Simulation summary

r2SCAN meta-GGA predicts that tetragonal SrCaMg [I4mm] has a reflectance at 450 nm of 50 %, a reflectance at 550 nm of 64 %, a reflectance at 633 nm of 73 % and a reflectance at 650 nm of 73 %.